When tetragonal La2ZnAl7 in P-4m2 is calculated with DFT (r2SCAN), the mean atoms-in-molecules (AIM) charge on Al is -0.26 e. When trigonal CeAuSiH in P-3m1 is calculated with DFT (r2SCAN), the mean atoms-in-molecules (AIM) charge on Ce is 1.62 e, the mean atoms-in-molecules (AIM) charge on Au is -1.41 e, the mean atoms-in-molecules (AIM) charge on Si is 0.48 e and the mean atoms-in-molecules (AIM) charge on H is -0.69 e. We ran r2SCAN+rVV10 on triclinic PuSnBr5 in P-1 and found that its mean atoms-in-molecules (AIM) charge on Pu is 1.92 e, its mean atoms-in-molecules (AIM) charge on Sn is 1.18 e and its mean atoms-in-molecules (AIM) charge on Br is -0.62 e. We ran r2SCAN+rVV10 on rhombohedral Ba2SrAs in R3m and found that its mean atoms-in-molecules (AIM) charge on Ba is 1.16 e, its mean atoms-in-molecules (AIM) charge on Sr is -0.47 e and its mean atoms-in-molecules (AIM) charge on As is -1.85 e. When tetragonal VCo3Ni12 in P4/mmm is calculated with DFT (r2SCAN), the mean atoms-in-molecules (AIM) charge on V is 1.16 e, the mean atoms-in-molecules (AIM) charge on Co is 0.25 e and the mean atoms-in-molecules (AIM) charge on Ni is -0.16 e. When tetragonal SrEuMnO4 in I4mm is calculated with r2SCAN+U, the mean atoms-in-molecules (AIM) charge on Sr is 1.58 e, the mean atoms-in-molecules (AIM) charge on Eu is 1.85 e, the mean atoms-in-molecules (AIM) charge on Mn is 1.88 e and the mean atoms-in-molecules (AIM) charge on O is -1.33 e. We ran r2SCAN+rVV10 on orthorhombic Mn3VSe4 in Cmm2 and found that its mean atoms-in-molecules (AIM) charge on Mn is 1.02 e, its mean atoms-in-molecules (AIM) charge on V is 1.10 e and its mean atoms-in-molecules (AIM) charge on Se is -1.04 e. When triclinic C16H10S2 in P-1 is calculated with r2SCAN+rVV10, the mean atoms-in-molecules (AIM) charge on H is 0.08 e. When orthorhombic Mg14ZrAl in Amm2 is calculated with DFT (r2SCAN), the mean atoms-in-molecules (AIM) charge on Mg is 0.47 e. We ran r2SCAN+rVV10 on triclinic C16H14Cl2N4OZn in P-1 and found that its mean atoms-in-molecules (AIM) charge on H is 0.09 e. We ran DFT (r2SCAN) on HfZr2Pt in P4/mmm and found that its mean atoms-in-molecules (AIM) charge on Hf is 0.00 e. We ran r2SCAN+rVV10 on spinel Yb2CdSe4 and found that its mean atoms-in-molecules (AIM) charge on Yb is 1.77 e, its mean atoms-in-molecules (AIM) charge on Cd is 0.88 e and its mean atoms-in-molecules (AIM) charge on Se is -1.10 e.